Computed values

Within rev-vdW-DF2, the reaction AlH3(N(CH3)3)* → AlH2(N(CH3)3)* + H* on Al/Co-terminated CoAl(110) precovered with 3.3 PF3 per nm² (simulation cell of 0.91 nm² in the surface plane) is found to have a stretched Al-H bond length in the TS geometry (bond breaking) of 2.25 Å, a ν_imag of the transition state (magnitude, slab frozen) of 344 cm-1, a net adsorbate charge at the transition state from Bader analysis of 0.45 e and a ZPE difference between transition state and initial state of -0.04 eV.